First-principles data

Calculations on a 3-atom Re cluster on α-cristobalite SiO2(101) with 4.9 F per nm² (lowest form found, unreacted with the surface) with r²SCAN+rVV10 (remark: this method missed its lab check; may include a change of the surface itself; rests on an intact structure that is metastable against reacting with the surface) yield a detachment energy of one atom to an isolated adatom of 3.65 eV.